First-principles data

HSE06+D3(BJ) run on Ta2WS5Se (space group Cm), sheet, 2 layers finished: density of electronic states g(E) within roughly 0.2 eV on either side of the Fermi level = 0.439 states/eV per atom
TASK run on orthorhombic BaAuGe2 (space group Cmcm) finished: density of electronic states g(E) within roughly 0.2 eV on either side of the Fermi level = 0.348 states/eV per atom